First-principles data

Within ωB97M-V/C-PCM//B3LYP-D4, the aqueous cleavage of the Si-N bond of Si(NHSiH3)2(NH2)-NHSiH3 (a cluster model of silicon nitride) by H2PO4⁻ (3 further explicit waters, etchant at 1 mol/L, associative path) (remark: this method missed its lab check) is found to have a Gibbs free energy of the product complex relative to the separated reactants at 25 °C of -16.0 kJ/mol.